Computed values

r2SCAN ΔSCF predicts that a vacancy of Ga in InGaZnO4 (P2/m) (Ga and Zn ordered in rows, charge -3, atom: Ga with 5 O at 1.86 to 2.02 Å, 3.0 Å from the defect) (remark: such values missed their lab check, which had only other elements) has a Ga 2p core-level shift relative to the perfect crystal of -1.42 eV, an initial-state contribution to the Ga 2p core-level shift relative to the perfect crystal of -1.42 eV and a final-state relaxation contribution to the Ga 2p BE shift from the perfect-lattice value of 0.00 eV.
LAK ΔSCF on r2SCAN geometries predicts that a Ga atom (neighbours O at 1.87, 2.00, 2.05 and 2.06 Å; H at 1.52 Å; nearest metal Ga at 3.03 Å; 1.52 Å from the defect) at an O vacancy holding one H (charge -1; as H on metal; the missing O was bonded to 3 Ga; nearest metals Ga at 1.1 Å, Ga at 1.6 Å, Ga at 2.5 Å, Ga at 3.1 Å and Ga at 3.4 Å) in amorphous Ga2O3 (remark: not checked against measurements; a learned potential made the glass; metals trap two of the electrons, and in HSE06 such forms are almost never as stable as charge +1; without the cell's charged background, about 0.2 eV higher per unit of positive charge) has a Ga 2p binding energy relative to the average for gallium in the defect-free film of -0.48 eV.